DFT results

Q: What does r2SCAN give for Pr$_{2}$Au$_{3}$In$_{5}$ (Cmc2$_{1}$, No. 36)?
A: The r2SCAN plasma frequency is 3.12 eV, the r2SCAN square-wire resistivity ρ (w = 8 nm, T = 300 K) is 50.6 μΩ·cm, the r2SCAN electron-phonon resistivity at 77 K in the Ziman approximation is 14.45 μΩ·cm, the τ$_{Drude}$ (300 K, r2SCAN) is 7.7 fs, the r2SCAN relative temperature coefficient of the electron-phonon resistivity, d(ln ρ)/dT, at 300 K is 0.341 % per K and the resistivity anisotropy ρ$_{max}$/ρ$_{min}$ is 3.66.

Q: What does r2SCAN give for scandium monotelluride (P6$_{3}$/mmc, No. 194)?
A: The r2SCAN plasma frequency is 2.30 eV, the r2SCAN square-wire resistivity ρ (w = 8 nm, T = 300 K) is 92.2 μΩ·cm, the r2SCAN electron-phonon resistivity at 77 K in the Ziman approximation is 13.84 μΩ·cm, the τ$_{Drude}$ (300 K, r2SCAN) is 11.3 fs, the phonon-limited (1/ρ)(dρ/dT) at T = 300 K is 0.357 % per K and the r2SCAN electrical resistivity anisotropy ratio (max/min) is 2.03.

Q: What does r2SCAN give for RbPd$_{5}$Sb$_{3}$ (Cmcm, No. 63)?
A: The r2SCAN plasma frequency is 2.92 eV, the r2SCAN square-wire resistivity ρ (w = 8 nm, T = 300 K) is 53.1 μΩ·cm, the r2SCAN electron-phonon resistivity at 77 K in the Ziman approximation is 9.54 μΩ·cm, the τ$_{Drude}$ (300 K, r2SCAN) is 12.3 fs, the r2SCAN relative temperature coefficient of the electron-phonon resistivity, d(ln ρ)/dT, at 300 K is 0.346 % per K and the r2SCAN electrical resistivity anisotropy ratio (max/min) is 1.80.

Q: What does r2SCAN give for SrPd$_{2}$Ge$_{2}$ (I4/mmm, No. 139)?
A: The r2SCAN plasma frequency is 5.45 eV, the r2SCAN square-wire resistivity ρ (w = 8 nm, T = 300 K) is 36.6 μΩ·cm, the r2SCAN electron-phonon resistivity at 77 K in the Ziman approximation is 6.59 μΩ·cm, the τ$_{Drude}$ (300 K, r2SCAN) is 5.3 fs, the r2SCAN relative temperature coefficient of the electron-phonon resistivity, d(ln ρ)/dT, at 300 K is 0.345 % per K and the resistivity anisotropy ρ$_{max}$/ρ$_{min}$ is 1.37.

Q: What does r2SCAN give for BaCu$_{2}$Al$_{3}$ (Cmcm, No. 63)?
A: The r2SCAN plasma frequency is 3.06 eV, the r2SCAN square-wire resistivity ρ (w = 8 nm, T = 300 K) is 39.4 μΩ·cm, the r2SCAN electron-phonon resistivity at 77 K in the Ziman approximation is 3.15 μΩ·cm, the Drude transport lifetime τ$_{tr}$ at T = 300 K is 24.6 fs, the r2SCAN relative temperature coefficient of the electron-phonon resistivity, d(ln ρ)/dT, at 300 K is 0.372 % per K and the r2SCAN electrical resistivity anisotropy ratio (max/min) is 3.51.

Task: estimate the r2SCAN result for TmNiGe2 (Cmcm).
Answer: r2SCAN plasma frequency 4.75 eV, r2SCAN square-wire resistivity ρ (w = 8 nm, T = 300 K) 36.4 μΩ·cm, r2SCAN electron-phonon resistivity at 77 K in the Ziman approximation 5.05 μΩ·cm, Drude transport lifetime τ$_{tr}$ at T = 300 K 8.0 fs, r2SCAN relative temperature coefficient of the electron-phonon resistivity, d(ln ρ)/dT, at 300 K 0.353 % per K and r2SCAN electrical resistivity anisotropy ratio (max/min) 2.14

Q: What does r2SCAN give for Na$_{2}$Pt$_{3}$Al$_{9}$ (Cmcm, No. 63)?
A: The r2SCAN plasma frequency is 3.70 eV, the r2SCAN square-wire resistivity ρ (w = 8 nm, T = 300 K) is 38.0 μΩ·cm, the resistivity due to phonon scattering at 77 K, calculated with Ziman's formula is 3.95 μΩ·cm, the τ$_{Drude}$ (300 K, r2SCAN) is 12.1 fs, the r2SCAN relative temperature coefficient of the electron-phonon resistivity, d(ln ρ)/dT, at 300 K is 0.383 % per K and the r2SCAN electrical resistivity anisotropy ratio (max/min) is 2.91.

Q: What does r2SCAN give for Dy$_{4}$Se$_{3}$ (R$\bar{3}$m, No. 166)?
A: The r2SCAN plasma frequency is 2.44 eV, the r2SCAN square-wire resistivity ρ (w = 8 nm, T = 300 K) is 104.4 μΩ·cm, the r2SCAN electron-phonon resistivity at 77 K in the Ziman approximation is 17.49 μΩ·cm, the Drude transport lifetime τ$_{tr}$ at T = 300 K is 10.0 fs, the r2SCAN relative temperature coefficient of the electron-phonon resistivity, d(ln ρ)/dT, at 300 K is 0.344 % per K and the r2SCAN electrical resistivity anisotropy ratio (max/min) is 2.07.

Task: estimate the r2SCAN result for Dy$_{3}$SnC (Pm$\bar{3}$m, No. 221).
Answer: r2SCAN plasma frequency 3.28 eV, r2SCAN square-wire resistivity ρ (w = 8 nm, T = 300 K) 67.6 μΩ·cm, resistivity due to phonon scattering at 77 K, calculated with Ziman's formula 6.16 μΩ·cm, τ$_{Drude}$ (300 K, r2SCAN) 13.4 fs, r2SCAN relative temperature coefficient of the electron-phonon resistivity, d(ln ρ)/dT, at 300 K 0.370 % per K and r2SCAN electrical resistivity anisotropy ratio (max/min) 1.00

Task: estimate the r2SCAN result for V$_{4}$BC$_{2}$ (Cmcm, No. 63).
Answer: r2SCAN plasma frequency 2.65 eV, r2SCAN square-wire resistivity ρ (w = 8 nm, T = 300 K) 64.0 μΩ·cm, r2SCAN electron-phonon resistivity at 77 K in the Ziman approximation 6.76 μΩ·cm, Drude transport lifetime τ$_{tr}$ at T = 300 K 10.9 fs, r2SCAN relative temperature coefficient of the electron-phonon resistivity, d(ln ρ)/dT, at 300 K 0.423 % per K and r2SCAN electrical resistivity anisotropy ratio (max/min) 1.53

Task: estimate the the bands' velocities (r2SCAN, with PBEsol's spin-orbit correction) result for AgSn4Se8 (R-3m).
Answer: r2SCAN plasma frequency 2.56 eV

Q: What does r2SCAN give for Ba$_{2}$Nd$_{3}$Te$_{6}$ (C2/m, No. 12)?
A: The r2SCAN plasma frequency is 2.32 eV, the r2SCAN square-wire resistivity ρ (w = 8 nm, T = 300 K) is 100.8 μΩ·cm, the r2SCAN electron-phonon resistivity at 77 K in the Ziman approximation is 10.79 μΩ·cm, the τ$_{Drude}$ (300 K, r2SCAN) is 17.5 fs, the r2SCAN relative temperature coefficient of the electron-phonon resistivity, d(ln ρ)/dT, at 300 K is 0.344 % per K and the r2SCAN electrical resistivity anisotropy ratio (max/min) is 1.28.

Q: What does r2SCAN give for Cu2Ge (Pnma)?
A: The r2SCAN plasma frequency is 6.84 eV, the Drude transport lifetime τ$_{tr}$ at T = 300 K is 7.0 fs, the phonon-limited (1/ρ)(dρ/dT) at T = 300 K is 0.347 % per K, the resistivity anisotropy ρ$_{max}$/ρ$_{min}$ is 1.31 and the ρ$_{ph}$(300 K) along the most conductive axis is 12.82 μΩ·cm.

Task: estimate the r2SCAN result for Mg$_{3}$Ag$_{3}$Ga$_{8}$ (Immm, No. 71).
Answer: r2SCAN plasma frequency 5.12 eV, r2SCAN square-wire resistivity ρ (w = 8 nm, T = 300 K) 29.1 μΩ·cm, r2SCAN electron-phonon resistivity at 77 K in the Ziman approximation 3.50 μΩ·cm, τ$_{Drude}$ (300 K, r2SCAN) 10.5 fs, r2SCAN relative temperature coefficient of the electron-phonon resistivity, d(ln ρ)/dT, at 300 K 0.349 % per K and r2SCAN electrical resistivity anisotropy ratio (max/min) 1.73

Q: What does r2SCAN give for CaZnGe (P63/mmc)?
A: The r2SCAN plasma frequency is 2.64 eV, the r2SCAN square-wire resistivity ρ (w = 8 nm, T = 300 K) is 92.5 μΩ·cm, the r2SCAN electron-phonon resistivity at 77 K in the Ziman approximation is 11.58 μΩ·cm, the τ$_{Drude}$ (300 K, r2SCAN) is 11.4 fs, the phonon-limited (1/ρ)(dρ/dT) at T = 300 K is 0.352 % per K and the r2SCAN electrical resistivity anisotropy ratio (max/min) is 1.63.

Task: estimate the the bands' velocities (r2SCAN, with PBEsol's spin-orbit correction) result for BaPt$_{3}$Si (P4mm, No. 99).
Answer: r2SCAN plasma frequency 3.15 eV